HSE06@PBE run on W2S3Te (P3m1), neutral Te vacancy, 24-atom cell finished: calculated widest gap near the Fermi level = 0.998 eV, calculated gap between filled and empty levels = 0.998 eV
MACE-MPA-0 (machine-learned potential) run on Pb5S4Se (C2/m), neutral S interstitial, 30-atom cell, from the pure elements finished: defect formation energy = 1.1 eV
PET-MAD-S 1.6+D3(BJ) (machine-learned potential) run on In6AlGaP2Sb6 (Imm2) finished: energy of formation = -0.2 eV per atom
DFT-PBEsol run on HZO (Pban) finished: lattice constant a = 5.050 Å, lattice constant b = 5.154 Å, lattice constant c = 5.047 Å, density = 8.438 g/cm³, mean distance to the nearest neighbour = 2.055 Å, mean distance from Zr to its 4 nearest neighbours = 2.086 Å
DFT-PBE run on Sc6GaB2Al3N12 (P31m) finished: mean electron mass = 0.46 electron masses
HSE06@PBE run on C (Fd-3m), (110) surface, 8.8 Å film, hydrogen-capped finished: calculated smallest direct gap = 2.828 eV [observed: bulk C (diamond, Fd-3m): smallest direct gap = 7.3 eV (298 K)]
revTPSS run on (010) YSc4N5 surface (Immm), 4.6 Å slab finished: ionization potential = 3.2 eV
r2SCAN+rVV10 run on Nb3W2C2N3 (P3m1), neutral point defect V_C (site 1 of 2), 40-atom supercell, referenced to the pure elements (remark: doubtful: it includes the strain energy of another functional's geometry) finished: defect formation energy = 3.4 eV
DFT-PBEsol run on (100) CoNiSi4 surface (Pmmn), 7.5 Å slab finished: mean distance to the nearest neighbour = 2.299 Å, distance between the film's outermost nuclei = 5.769 Å, shortest distance between two atoms = 2.276 Å
SevenNet-l3i5 (machine-learned potential) run on GaNO4 (I-4), point defect Ge_Ga, substituted fraction x = 1/4 finished: substitution energy = -0.3 eV
PBE+D3(BJ) run on W5S6Se4 (Cm), nanosheet, layer count 1 (remark: doubtful) finished: mean electron mass = 0.34 electron masses
DFT-PBE run on (010) IrSbS surface (Pmn2_1), 9.8 Å slab (remark: doubtful: it includes the strain energy of another functional's geometry) finished: surface energy = 1.6 J/m²
DFT-PBE run on LaPd3Se4 (Pm-3n), neutral point defect V_Pd, periodic cell with 32 atoms finished: mean outward shift of the defect site's first shell of neighbours = 0.027 Å, largest shift of a host atom = 0.098 Å
DFT-r2SCAN run on cubic cesium strontium chloride finished: lattice constant a = 5.669 Å, density = 2.979 g/cm³, mean distance to the nearest neighbour = 3.070 Å, mean distance from Sr to its 6 nearest neighbours = 2.835 Å
DFT-PBE run on (001) In2B surface (Pnnm), 9.5 Å slab finished: work function = 4.1 eV
r2SCAN+D4 run on RbKBa3Sr3 (Pm) (remark: doubtful: it includes the strain energy of another functional's geometry) finished: energy of mixing from RbKBa6 and RbKSr6 in the P-6m2 structure = -0.998 meV/atom
DFT-PBE run on (11-20) MgCdSe2 surface (R3m), 8.6 Å slab finished: electron affinity = 4.1 eV
DFT-r2SCAN run on Pt2CuAl6 (P-3m1), neutral point defect Pt_Al (next to 6 Al, 3 Cu and 1 Pt), 36-atom supercell, referenced to the pure elements (remark: doubtful) finished: defect formation energy = 0.0 eV
SevenNet-l3i5+D3(BJ) (machine-learned potential) run on (10-10) 2H-aluminum phosphide surface, 6.7 Å slab finished: surface energy = 1.1 J/m²
DFT (LDA) run on ZrTiN2 (R-3m), neutral point defect Ti_Zr, periodic cell with 28 atoms finished: density of states within about 0.4 eV of the Fermi level = 0.404 states/eV per atom
rev-vdW-DF2 run on InGa3AlP5 (R3m), neutral point defect V_Ga (site 1 of 3), periodic cell with 40 atoms (remark: doubtful: the moment doesn't fit the electron count, so bands are partly filled on this k-mesh) finished: net spin moment of the cell = 1.124 μB, largest spin moment on one atom = 0.250 μB
DFT-PBEsol run on Y2Ru3Co (R-3m), neutral Y vacancy, 24-atom cell finished: density of states within about 0.4 eV of the Fermi level = 1.242 states/eV per atom, spin polarisation near the Fermi level = -23.35 %, net spin moment of the cell = 4.699 μB, largest spin moment on one atom = 1.086 μB
DFT-PBE run on TaNbC2 (P4/mmm) (remark: doubtful) finished: density of states within about 0.4 eV of the Fermi level = 0.339 states/eV per atom
PET-OMat-S (machine-learned potential) run on (100) CaBe2Ge2-type LaNi2As2 surface, 4.3 Å slab finished: surface energy = 0.8 J/m²